First-principles data

CoPtNi3Al3 (P4mm), (110) surface, 10.0 Å film
functional: PBEsol
WF: 4.96 eV

D022 MoNi3, (100)-oriented surface, 5.3 Å film
functional: HSE06
WF: 4.62 eV

Hf5CN4 (C2/m), (110) surface, 9.1 Å film
functional: PBEsol
WF: 3.59 eV

CuC2NH2Br, Te_Br defect in a sheet, 25% Te
functional: PBEsol
remark: doubtful
WF: 4.22 eV

tetragonal Nb4VGa3 (No. 140), (101)-oriented surface, 11.1 Å film
functional: r2SCAN+SOC
WF: 3.98 eV

trigonal Co2NiTe6 (No. 162), atomically thin sheet, 2 layers
functional: LDA
WF: 4.86 eV

MgScNi (Cmcm), (001) surface, 9.4 Å film
functional: PBEsol
WF: 3.57 eV

MgCuP (P63mc), (10-10) surface, 10.2 Å film
functional: AM05
WF: 4.11 eV